DFT results

Task: estimate the r2SCAN and r2SCAN+rVV10 result for cubic Cs2AgBiBr6 (remark: has imaginary modes).
Answer: highest polar longitudinal optical phonon frequency 183 cm⁻¹

Task: estimate the r2SCAN+rVV10 result for tetragonal RbBa4Sb3O (#140).
Answer: percent change in lattice parameter a per 1% change in volume 0.33 and linear strain along c (%) per 1% increase in volume 0.34

Q: What does r2SCAN with spin–orbit coupling give for CB electrons in orthorhombic Hg2CdTe2S (#36) (remark: The undoped crystal's own electrons and holes change the coefficient by 10 μV/K or more up to 10¹⁸ per cm³ at 600 K and up to 10¹⁹ at 900 K, and the second set's often at heavier doping and lower temperature too. Those values hang on the gap, and on giving electrons and holes the same relaxation time. r2SCAN usually makes a gap too narrow. HSE06 gives these bands a gap of 0.47 eV)?
A: The Seebeck coefficient α for a doping density of 1e+18/cm³ at 300 K is -90 μV K⁻¹ and the Seebeck coefficient α for a doping density of 1e+19/cm³ at 300 K is -40 μV K⁻¹.

Task: estimate the DFT (r2SCAN) result for tetragonal La4Cu4O4Se3S (#99).
Answer: static dielectric constant ε_0 20.1